Compound & Symmetry & Functional & Conduction-band effective mass [mₑ] \\
\hline
InGaO$_3$ & Cm, monoclinic & LDA & 0.20 \\